Within harmonic transition-state theory on rev-vdW-DF2, the surface reaction CHNH₂* → CHNH* + H* on the Si-terminated IrSi(011) surface (axes b < a < c) (remark: this method missed its lab check on barriers) is found to have a log₁₀ of the forward rate constant k_f (s⁻¹) at 200 °C of 6.1, a log₁₀ of the forward rate constant k_f (s⁻¹) at 300 °C of 7.3, a log₁₀ of the forward rate constant k_f (s⁻¹) at 400 °C of 8.2 and a log10 of the reverse rate coefficient in s⁻¹ per surface site at 300 °C, for unit coverages of the reacting species of 2.6.
Within harmonic transition-state theory on optB88-vdW//rev-vdW-DF2, the bond scission of adsorbed Ta(CH₃)Br₄ that gives TaBr₄* and CH₃* on the Al-terminated (110) surface of Al₃Ta (remark: the same calculation in rev-vdW-DF2 missed its lab check on barriers) is found to have a log₁₀ of the forward rate constant k_f (s⁻¹) at 200 °C of 9.5, a log₁₀ of the forward rate constant k_f (s⁻¹) at 300 °C of 10.0, a log₁₀ of the forward rate constant k_f (s⁻¹) at 400 °C of 10.4 and a log10 of the reverse rate coefficient in s⁻¹ per surface site at 300 °C, for unit coverages of the reacting species of 0.6.
PH₂* → PH* + H* on the Mo/N-terminated β-Mo₂N(001) surface was studied in harmonic transition-state theory on r2SCAN+rVV10//rev-vdW-DF2 (remark: the same calculation in rev-vdW-DF2 missed its lab check on barriers; the saddle is mainly another motion than the bond's breaking), where its log₁₀ of the forward rate constant k_f (s⁻¹) at 200 °C equals 12.7, its log₁₀ of the forward rate constant k_f (s⁻¹) at 300 °C equals 12.7 and its log₁₀ of the forward rate constant k_f (s⁻¹) at 400 °C equals 12.7.
Within harmonic transition-state theory on RPBE//rev-vdW-DF2, the reaction tmeda* → CH3N(CH2)CH2CH2N(CH3)CH3* + H* on Ni/Si-terminated NiSi(111) (tmeda: tetramethylethylenediamine) is found to have a log₁₀ of the forward rate constant k_f (s⁻¹) at 200 °C of 2.8, a log₁₀ of the forward rate constant k_f (s⁻¹) at 300 °C of 4.8, a log₁₀ of the forward rate constant k_f (s⁻¹) at 400 °C of 6.2, a log10 of the reverse rate coefficient in s⁻¹ per surface site at 300 °C, for unit coverages of the reacting species of 2.5 and a common logarithm of the reaction probability per molecule striking the surface from the gas at 300 °C of -16.2.
Within harmonic transition-state theory on optB88-vdW//rev-vdW-DF2, the surface reaction SiHI(ads) → SiI(ads) + H(ads) on C49-TiSi₂(021) with Si termination (lattice parameters a < c < b) (remark: the same calculation in rev-vdW-DF2 missed its lab check on barriers) is found to have a log₁₀ of the forward rate constant k_f (s⁻¹) at 200 °C of 9.9, a log₁₀ of the forward rate constant k_f (s⁻¹) at 300 °C of 10.5, a log₁₀ of the forward rate constant k_f (s⁻¹) at 400 °C of 10.9 and a log10 of the reverse rate coefficient in s⁻¹ per surface site at 300 °C, for unit coverages of the reacting species of 6.9.
Within harmonic transition-state theory on rev-vdW-DF2, the reaction Ru(hfac)2(CO)* → Ru(hfac)2* + CO* on Ru(0001) (hfac: hexafluoroacetylacetonate) (remark: this method missed its lab check on barriers; a much lower path may exist) is found to have a log₁₀ of the forward rate constant k_f (s⁻¹) at 200 °C of -1.8, a log₁₀ of the forward rate constant k_f (s⁻¹) at 300 °C of 1.2, a log₁₀ of the forward rate constant k_f (s⁻¹) at 400 °C of 3.2 and a log10 of the reverse rate coefficient in s⁻¹ per surface site at 300 °C, for unit coverages of the reacting species of -2.3.
Within harmonic transition-state theory on rev-vdW-DF2, Rh(CH₂CHCH₂)(CO)* dissociation into Rh(CH₂CHCH₂)* and CO* on the Al/Rh-terminated RhAl(110) surface (remark: this method missed its lab check on barriers) is found to have a log₁₀ of the forward rate constant k_f (s⁻¹) at 200 °C of 5.4, a log₁₀ of the forward rate constant k_f (s⁻¹) at 300 °C of 6.6, a log₁₀ of the forward rate constant k_f (s⁻¹) at 400 °C of 7.5 and a log10 of the reverse rate coefficient in s⁻¹ per surface site at 300 °C, for unit coverages of the reacting species of 9.4.
Within harmonic transition-state theory on RPBE//rev-vdW-DF2, dissociation of adsorbed CH₂CCH₂ into CH₂CCH* and H* on Al-terminated θ-CuAl₂(001) (remark: the surface itself rearranges) is found to have a log₁₀ of the forward rate constant k_f (s⁻¹) at 200 °C of 0.1, a log₁₀ of the forward rate constant k_f (s⁻¹) at 300 °C of 2.4, a log₁₀ of the forward rate constant k_f (s⁻¹) at 400 °C of 4.0, a log10 of the reverse rate coefficient in s⁻¹ per surface site at 300 °C, for unit coverages of the reacting species of 3.7 and a common logarithm of the reaction probability per molecule striking the surface from the gas at 300 °C of -3.3.
the NO(a) → N(a) + O(a) dissociation step on the Si-terminated NiSi₂(111) facet was studied in harmonic transition-state theory on rev-vdW-DF2 (remark: this method missed its lab check on barriers; the surface itself rearranges), where its log₁₀ of the forward rate constant k_f (s⁻¹) at 200 °C equals 10.1, its log₁₀ of the forward rate constant k_f (s⁻¹) at 300 °C equals 10.7 and its log₁₀ of the forward rate constant k_f (s⁻¹) at 400 °C equals 11.1.
Within harmonic transition-state theory on r2SCAN+rVV10//rev-vdW-DF2, the reaction Rh(C2H4)2(acac)* → Rh(CH3C(O)CHC(CH2)O)(C2H4)2* + H* on Rh(211) (acac: acetylacetonate) (remark: the same calculation in rev-vdW-DF2 missed its lab check on barriers; the slab's lower magnetic state isn't used) is found to have a log₁₀ of the forward rate constant k_f (s⁻¹) at 200 °C of 10.2, a log₁₀ of the forward rate constant k_f (s⁻¹) at 300 °C of 10.6, a log₁₀ of the forward rate constant k_f (s⁻¹) at 400 °C of 10.8, a log10 of the reverse rate coefficient in s⁻¹ per surface site at 300 °C, for unit coverages of the reacting species of -4.7 and a common logarithm of the reaction probability per molecule striking the surface from the gas at 300 °C of 0.0.
Within harmonic transition-state theory on optB88-vdW//rev-vdW-DF2, the decomposition of adsorbed Ir(hfac)(CO)₂ to adsorbed Ir(CO)₂ and adsorbed hexafluoroacetylacetonate on Ir(111) (hfac: hexafluoroacetylacetonate) (remark: the same calculation in rev-vdW-DF2 missed its lab check on barriers; DFT didn't follow the whole path) is found to have a log₁₀ of the forward rate constant k_f (s⁻¹) at 200 °C of 3.9, a log₁₀ of the forward rate constant k_f (s⁻¹) at 300 °C of 5.6, a log₁₀ of the forward rate constant k_f (s⁻¹) at 400 °C of 6.7, a log10 of the reverse rate coefficient in s⁻¹ per surface site at 300 °C, for unit coverages of the reacting species of 6.0 and a common logarithm of the reaction probability per molecule striking the surface from the gas at 300 °C of 0.0.
the reaction Co(tmeda)Cl* + AlH(CH3)2Cl* → Co(tmeda)(CH3)Cl* + AlH(CH3)Cl* on Al/Co-terminated CoAl(110) (tmeda: tetramethylethylenediamine) was studied in harmonic transition-state theory on RPBE//rev-vdW-DF2 (remark: only an estimate, as no saddle converged), where its log10 k_fwd (s⁻¹ per site, unit coverages) at 200 °C equals -3.7, its log10 k_fwd (s⁻¹ per site, unit coverages) at 300 °C equals -1.1, its log10 k_fwd (s⁻¹ per site, unit coverages) at 400 °C equals 0.8 and its log10 of the reverse rate coefficient in s⁻¹ per surface site at 300 °C, for unit coverages of the reacting species equals 3.2.
Within harmonic transition-state theory on optB88-vdW//rev-vdW-DF2, AlH(CH₃)Cl* dissociation into AlHCl* and CH₃* on the Al/Sc-terminated Al₃Sc(111) surface (remark: the same calculation in rev-vdW-DF2 missed its lab check on barriers) is found to have a log₁₀ of the forward rate constant k_f (s⁻¹) at 200 °C of 4.8, a log₁₀ of the forward rate constant k_f (s⁻¹) at 300 °C of 6.1, a log₁₀ of the forward rate constant k_f (s⁻¹) at 400 °C of 7.1, a log10 of the reverse rate coefficient in s⁻¹ per surface site at 300 °C, for unit coverages of the reacting species of 7.6 and a common logarithm of the reaction probability per molecule striking the surface from the gas at 300 °C of 0.0.
Within harmonic transition-state theory on RPBE//rev-vdW-DF2, H loss from cyclo[CH₂CH₂CH₂CH₂CH₂CH₂]* to the surface, giving cyclo[CH₂CH₂CH₂CH₂CH₂CH]* + H*, on W(110) (remark: the reactant is unbound in this method, so this means little) is found to have a log₁₀ of the forward rate constant k_f (s⁻¹) at 200 °C of 3.9, a log₁₀ of the forward rate constant k_f (s⁻¹) at 300 °C of 5.4 and a log₁₀ of the forward rate constant k_f (s⁻¹) at 400 °C of 6.5.
Within harmonic transition-state theory on optB88-vdW//rev-vdW-DF2, the elementary step CH₃C(O)CHC(CH₂)O* + O* → CH₂C(O)CHC(CH₂)O* + OH* on Mo(321) (remark: the same calculation in rev-vdW-DF2 missed its lab check on barriers) is found to have a log10 k_fwd (s⁻¹ per site, unit coverages) at 200 °C of -1.4, a log10 k_fwd (s⁻¹ per site, unit coverages) at 300 °C of 1.1, a log10 k_fwd (s⁻¹ per site, unit coverages) at 400 °C of 2.9 and a log10 of the reverse rate coefficient in s⁻¹ per surface site at 300 °C, for unit coverages of the reacting species of 4.6.
Within harmonic transition-state theory on rev-vdW-DF2, the reaction Mo(N(CH3)2)2* + H* → Mo(N(CH3)2)* + HN(CH3)2* on Si-terminated Mo3Si(110) (remark: this method missed its lab check on barriers; the saddle is only one stage's, and another may be higher; DFT didn't follow the whole path) is found to have a log10 k_fwd (s⁻¹ per site, unit coverages) at 200 °C of 3.1, a log10 k_fwd (s⁻¹ per site, unit coverages) at 300 °C of 5.2, a log10 k_fwd (s⁻¹ per site, unit coverages) at 400 °C of 6.7 and a log10 of the reverse rate coefficient in s⁻¹ per surface site at 300 °C, for unit coverages of the reacting species of 7.0.